According to ωB97X-D3(BJ), the transition state of the gas-phase ligand exchange NbBr5 + Si2H6 → NbHBr4 + SiH3SiH2Br (singlet path) has a Si···Br separation in the nascent bond of 2.46 Å and a Mayer bond order of the developing silicon–bromine bond of 0.65.

According to ωB97X-D3(BJ), the post-reaction complex for the gas-phase ligand metathesis SiBr₄ + AlH₃ → SiHBr₃ + AlH₂Br (singlet) has a distance between the Si and Br atoms whose bond is broken in the reaction of 3.68 Å, a Mayer bond index of the Si-Br bond that the reaction cleaves of 0.04, a distance between the Al and H atoms whose bond is broken in the reaction of 3.18 Å, a Mayer bond index of the Al-H bond that the reaction cleaves of 0.00, a d(Si–H) for the bond formed by the reaction of 1.46 Å and a Mayer bond order for the silicon–hydrogen bond established in the course of the reaction of 0.93.

According to B3LYP-D4/C-PCM, the first transition state in the aqueous cleavage of the Si-Br bond of Si(SiH3)3-Br (a cluster model of silicon after a halogen's etch) by water (helped by NH4⁺) (3 further explicit waters, etchant at 1 mol/L, associative path; at this point: Si-O forms) has a Si–Br(leaving group) distance of 2.485 Å, an imaginary-mode frequency νi (magnitude) of 51 cm^-1, an interatomic distance r(Si-O) for the developing bond of 2.293 Å and an angle between the forming bond and the leaving-group bond of 178 deg.

According to ωB97X-D3(BJ), the transition state of the gas-phase reaction MoO2Br2 + cyclo[CH2SiH2CH2SiH2] → MoO2(CH2SiH2CH2SiH2Br)Br (singlet path; second reactant: a molecular model of a carbosilane ring of two Si; surface modeled: a low-k organosilicate) has a Si···Br separation in the nascent bond of 2.75 Å and a Mayer bond order of the developing silicon–bromine bond of 0.40.

According to ωB97X-V, the transition-state structure for vapor-phase formation of MoH(O)₂Br and SiBr(NH₂)₃ from MoO₂Br₂ and SiH(NH₂)₃ (singlet path; second reactant: a molecular model of a hydride on nitride; surface modeled: silicon nitride) (remark: another of the model's groups binds in the highest saddle, which may lie too low) has a Si···Br separation in the nascent bond of 2.54 Å and a Mayer bond order of the developing silicon–bromine bond of 0.65.

According to B3LYP-D4/C-PCM, the first transition state in the aqueous cleavage of the Si-Br bond of Si(SiH3)3-Br (a cluster model of silicon after a halogen's etch) by HF (3 further explicit waters, etchant at 1 mol/L, associative path; at this point: Si-F forms and 2 H transfers) has a Si–Br(leaving group) distance of 2.398 Å, an imaginary-mode frequency νi (magnitude) of 141 cm^-1, an interatomic distance r(Si-F) for the developing bond of 2.476 Å and an angle between the forming bond and the leaving-group bond of 178 deg.

According to B3LYP-D4/C-PCM, the intermediate in the aqueous cleavage of the Si-Br bond of Si(SiH3)3-Br (a cluster model of silicon after a halogen's etch) by H3PO4 (3 further explicit waters, etchant at 1 mol/L, associative path; at this point: adduct) has a Si–Br(leaving group) distance of 2.955 Å, a Si–O bond distance (new bond) of 1.788 Å and an entering group–reaction centre–leaving group bond angle of 179 deg.

According to ωB97X-D3(BJ), the post-reaction complex for the gas-phase ligand metathesis MoO₂Br₂ + SiH(CH₃)₃ → MoH(O)₂Br + SiBr(CH₃)₃ (singlet) has a d(Si–Br) for the bond formed by the reaction of 2.29 Å and a Mayer bond order for the silicon–bromine bond established in the course of the reaction of 0.88.

At the B3LYP-D4/C-PCM level, the intermediate in the aqueous cleavage of the Si-Br bond of SiH3-Br by water (helped by HF) (3 further explicit waters, etchant at 1 mol/L, associative path; at this point: adduct) shows a Si–Br(leaving group) distance of 2.712 Å, a Si–O bond distance (new bond) of 1.856 Å and an entering group–reaction centre–leaving group bond angle of 177 deg.

According to B3LYP-D4/C-PCM, the transition state in the aqueous cleavage of the Si-Br bond of Si(SiH3)3-Br (a cluster model of silicon after a halogen's etch) by HF (no further explicit waters, etchant at 1 mol/L, direct path with no adduct; at this point: Si-F forms, Si-Br breaks and H transfer) has a Si–Br(leaving group) distance of 2.918 Å, an imaginary-mode frequency νi (magnitude) of 204 cm^-1, an interatomic distance r(Si-F) for the developing bond of 2.277 Å and an angle between the forming bond and the leaving-group bond of 65 deg.

According to ωB97X-D3(BJ), the transition state of the gas-phase ligand exchange TaBr5 + SiH3N(CH3)2 → Ta(N(CH3)2)Br4 + SiH3Br (singlet path) has a Si···Br separation in the nascent bond of 2.36 Å and a Mayer bond order of the developing silicon–bromine bond of 0.80.

According to ωB97X-D3(BJ), gaseous SiBr2⁺ (doublet, cation of: dibromosilylene) has a silicon–bromine distance (centre to ligand) of 2.117 Å and an angle subtended at Si by two Br atoms of 122 deg.

According to ωB97X-D3(BJ), the transition state of the gas-phase ligand exchange TiBr4 + SiH3N(CH3)2 → Ti(N(CH3)2)Br3 + SiH3Br (singlet path) has a Si···Br separation in the nascent bond of 2.41 Å and a Mayer bond order of the developing silicon–bromine bond of 0.71.

According to ωB97X-D3(BJ), the gas-phase ligand-exchange TS for MoO₂Br₂ + SiCl₄ → MoO₂BrCl + SiBrCl₃ (singlet path) has a Si···Br separation in the nascent bond of 2.46 Å and a Mayer bond order of the developing silicon–bromine bond of 0.69.

At the ωB97X-D3(BJ) level, the transition state of the gas-phase ligand exchange SiBr4 + AlH3 → SiHBr3 + AlH2Br (singlet path, step 1 of 2) shows a distance between the Si and Br atoms whose bond is broken in the reaction of 2.27 Å, a Mayer bond index of the Si-Br bond that the reaction cleaves of 0.98, a distance between the Al and H atoms whose bond is broken in the reaction of 1.61 Å, a Mayer bond index of the Al-H bond that the reaction cleaves of 0.70, a d(Si–H) for the bond formed by the reaction of 2.12 Å and a Mayer bond order for the silicon–hydrogen bond established in the course of the reaction of 0.23.

According to ωB97X-D3(BJ), the transition state of the gas-phase ligand exchange TaBr5 + Si2H6 → TaHBr4 + SiH3SiH2Br (singlet path) has a Si···Br separation in the nascent bond of 2.45 Å and a Mayer bond order of the developing silicon–bromine bond of 0.68.

At the PBE0-D3(BJ) level, gaseous SiH2Br2 shows a bond length d(Si–Br) of 2.21 Å and a bond length d(Si–H) of 1.48 Å.

At the ωB97X-D3(BJ) level, the product complex for MoO₂Br₂ + SiH(NH₂)₃ → MoH(O)₂Br + SiBr(NH₂)₃ in the gas phase (singlet; second reactant: a molecular model of a hydride on nitride; surface modeled: silicon nitride) shows a d(Si–Br) for the bond formed by the reaction of 2.20 Å and a Mayer bond order for the silicon–bromine bond established in the course of the reaction of 1.20.

According to ωB97X-D3(BJ), the pre-reaction complex of the gas-phase ligand exchange SiBr₄ + AlCl₃ → SiBr₃Cl + AlBrCl₂ (singlet) has a distance between the Si and Br atoms whose bond is broken in the reaction of 2.25 Å, a Mayer bond index of the Si-Br bond that the reaction cleaves of 1.01, a distance between the Al and Cl atoms whose bond is broken in the reaction of 2.09 Å, a Mayer bond index of the Al-Cl bond that the reaction cleaves of 1.18, a d(Si–Cl) for the bond formed by the reaction of 3.82 Å and a Mayer bond order for the silicon–chlorine bond established in the course of the reaction of 0.02.

According to ωB97X-D3(BJ), the gas-phase encounter complex of MoO₂Br₂ and SiH(OSiH₃)₃ leading to MoH(O)₂Br and SiBr(OSiH₃)₃ (singlet; second reactant: a molecular model of a hydride; surface modeled: silica) has a d(Si–Br) for the bond formed by the reaction of 3.54 Å and a Mayer bond order for the silicon–bromine bond established in the course of the reaction of 0.00.

According to ωB97X-D3(BJ), the gas-phase abstraction BBr3 + SiCl3 → BBr2 + SiBrCl3 has an interatomic distance R(Si-Br) of the newly created bond in the second product of 2.18 Å, a Mayer bond order (MBO) of the newly formed Si–Br bond in the second product of 1.25 and a Hirshfeld partial charge q(Si) in the second product of 0.32 e.